crystal	symmetry	case	functional	remark	result
monoclinic HfO2	-	Al_Hf–H_i, total magnetic moment 1 μB for q = +1 and 0 μB for q = 0	r2SCAN	the same atoms are lower as another defect; one charge would lose its carrier to a band; the host also self-traps holes; from an extrapolated curve; such barriers missed their lab check, and real ones can be far lower	ΔE_b for hole capture, q = 0 (classical, from potential energy curves along the configuration coordinate) 0.23 eV; Marcus barrier height for hole trapping at the defect with charge 0 0.25 eV
α-Al2O3	R-3c	C_i, net spin moment: 1 μB for charge +1, 0 μB for charge 0, metastable defect configuration for charge +1	HSE06	one charge is never the lowest (negative U); such barriers missed their lab check, and real ones can be far lower	classical barrier for electron capture at charge state +1 (configuration-coordinate diagram) 1.43 eV; Marcus-theory energy barrier to electron capture, initial charge +1 1.49 eV; ΔE_b for hole capture, q = 0 (classical, from potential energy curves along the configuration coordinate) 1.04 eV; Marcus barrier height for hole trapping at the defect with charge 0 0.85 eV
InGaZnO4	P2/m	Rh on Ga's site, with its cations ordered, net spin 0 μB at charge +2 and 1 μB at charge +1	r2SCAN	a lower electronic state was found; one charge would lose its carrier to a band; from an extrapolated curve; such barriers missed their lab check, and real ones can be far lower	classical barrier for electron capture at charge state +2 (configuration-coordinate diagram) 0.19 eV
β-Si3N4	P63/m	Ag on Si's site, net spin 1 μB at charge -2 and 0 μB at charge -3	HSE06	from an extrapolated curve; such barriers missed their lab check, and real ones can be far lower	ΔE_b for hole capture, q = -3 (classical, from potential energy curves along the configuration coordinate) 2.36 eV
β-Ga2O3	C2/m	interstitial N, net spin 1 μB at charge 0 and 0 μB at charge -1, in a metastable form at charge 0	r2SCAN	the carrier changes its orbital on the way; the host also self-traps holes; from an extrapolated curve; such barriers missed their lab check, and real ones can be far lower	ΔE_b for hole capture, q = -1 (classical, from potential energy curves along the configuration coordinate) 0.07 eV
alpha-quartz SiO2	P3221	interstitial Ir, net spin 0 μB at charge -1 and 1 μB at charge -2, in a metastable form at charge -1	r2SCAN	such barriers missed their lab check, and real ones can be far lower	classical barrier for electron capture at charge state -1 (configuration-coordinate diagram) 0.00 eV; Marcus-theory energy barrier to electron capture, initial charge -1 0.00 eV
monoclinic ZrO2	P21/c	Ru on Zr's site, net spin 2 μB at charge +2 and 3 μB at charge +1	HISS	the spin is unsure; a lower electronic state was found; the host also self-traps holes; such barriers missed their lab check, and real ones can be far lower	ΔE_b for hole capture, q = +1 (classical, from potential energy curves along the configuration coordinate) 0.09 eV; Marcus barrier height for hole trapping at the defect with charge +1 0.11 eV
wurtzite GaN	P63mc	Cd on Ga's site next to Si on Ga's site, net spin 1 μB at charge +1 and 0 μB at charge 0	HSE06	such barriers missed their lab check, and real ones can be far lower	classical barrier for electron capture at charge state +1 (configuration-coordinate diagram) 2.46 eV; ΔE_b for hole capture, q = 0 (classical, from potential energy curves along the configuration coordinate) 0.05 eV
zinc-blende Si0.5Ge0.5	F-43m	Si_i, ordered alloy, total magnetic moment 0 μB for q = +2 and 1 μB for q = +1	HSE06	it has rearranged away from the named sites; one charge is never the lowest (negative U); one vibration describes it poorly; such barriers missed their lab check, and real ones can be far lower	ΔE_b for hole capture, q = +1 (classical, from potential energy curves along the configuration coordinate) 0.01 eV
diamond cubic Si	Fd-3m	Sn on Si's site next to a vacancy of Si, net spin 1 μB at charge -1 and 0 μB at charge -2	HSE06	it has rearranged away from the named sites; such barriers missed their lab check, and real ones can be far lower	classical barrier for electron capture at charge state -1 (configuration-coordinate diagram) 0.10 eV; Marcus-theory energy barrier to electron capture, initial charge -1 0.11 eV
4H-CSi	-	Mg_Si–v_C, C at the h site, Si at the k site, total moment 1 μB for q = -1 and 0 μB for q = -2, metastable geometry for q = -1	HISS	such barriers missed their lab check, and real ones can be far lower	classical barrier for electron capture at charge state -1 (configuration-coordinate diagram) 0.00 eV; Marcus-theory energy barrier to electron capture, initial charge -1 0.00 eV
diamond (C)	-	F_C, total magnetic moment 1 μB for q = +2 and 0 μB for q = +1	HSE06	may be a broken-symmetry spin state; such barriers missed their lab check, and real ones can be far lower	ΔE_b for hole capture, q = +1 (classical, from potential energy curves along the configuration coordinate) 0.02 eV; Marcus barrier height for hole trapping at the defect with charge +1 0.00 eV
diamond-cubic Ge	Fd-3m	Bi on Ge's site next to a vacancy of Ge, net spin 2 μB at charge -1 and 1 μB at charge -2	HISS	the spin is unsure; from an extrapolated curve; such barriers missed their lab check, and real ones can be far lower	classical barrier for electron capture at charge state -1 (configuration-coordinate diagram) 0.30 eV; ΔE_b for hole capture, q = -2 (classical, from potential energy curves along the configuration coordinate) 0.76 eV